First-principles data

| Compound | Space group | Case | Theory | Remark | Result |
|---|---|---|---|---|---|
| indium phosphide (InP) | - | N_P-Be_In pair, charge +2, Cs symmetry, local vibrational mode: the 9th highest of 9 found about its light atoms, in a phonon gap | DFT-r2SCAN | - | fractional contribution of the defect's nitrogen atom to the kinetic energy of the mode 0.45; kinetic energy fraction of the mode localized on the larger contributor of the 2 P neighbors at 2.16 Å from the defect Be 0.05; fraction of the mode's kinetic energy on a P atom 2.16 Å from the defect's Be atom (smaller fraction of 2 such atoms) 0.04; kinetic energy fraction of the mode localized on a P neighbor at 1.62 Å from the defect N 0.04; mode kinetic energy fraction on the larger contributor of 2 nearby In atoms 0.04; fraction of the mode's kinetic energy on a nearby In atom (smaller contribution of 2 such atoms) 0.03 |
| 2H-tungsten diselenide | - | V_Se-Cl_Se pair, 2H polytype, at the measured lattice, charge +1, C3v symmetry, local vibrational mode: the only one | DFT-r2SCAN | may lie within the host's longitudinal optical band | fractional contribution of the defect's chlorine atom to the kinetic energy of the mode 0.56; fraction of the mode's kinetic energy on a W atom 2.43 Å from the defect's Cl atom (largest fraction among 3 such atoms) 0.06; fraction of the mode's kinetic energy on a W atom 2.43 Å from the defect's Cl atom (2nd largest fraction among 3 such atoms) 0.06; kinetic energy fraction of the mode localised on the 3rd largest contributor of the 3 W neighbours at 2.43 Å from the defect Cl 0.06; angle between the c axis and the displacement of the defect Cl atom 0 degrees |
| wurtzite GaN | P63mc | Si on Ga's site next to a vacancy of Ga, charge -2, C1 symmetry, local vibrational mode: the 2nd highest of 6 found about its light atoms, mostly of atoms other than the defect's Si | DFT-r2SCAN | the defect has a further local mode, which wasn't calculated; may lie within the host's longitudinal optical band | mode kinetic energy fraction on N at 1.79 Å from the defect's Si 0.40; fractional contribution to the mode's kinetic energy from the larger contributor of 2 nitrogen atoms 1.80 Å from the defect's silicon 0.16; kinetic energy distribution (KED) fraction for the more weakly contributing of 2 N atoms located 1.80 Å from the defect Si 0.12; fractional contribution of the defect's silicon atom to the kinetic energy of the mode 0.08; mode kinetic energy fraction on N at 1.69 Å from the defect's Si 0.03 |
| zinc-blende GaAs | F-43m | N on As's site next to Se on As's site, charge +1, Cs symmetry, local vibrational mode: the 2nd highest of 3 | DFT-r2SCAN | - | fractional contribution of the defect's nitrogen atom to the kinetic energy of the mode 0.94; displacement angle θ relative to ⟨110⟩ (defect N) 0 degrees |
| rutile GeO2 | P42/mnm | vacancy of O next to interstitial H, charge +1, C2v symmetry, local vibrational mode: the 3rd highest of 3 | DFT-r2SCAN | the H fills the vacancy | fractional contribution of the defect's hydrogen atom to the kinetic energy of the mode 0.94; angle between the c axis and the displacement of the defect H atom 85 degrees |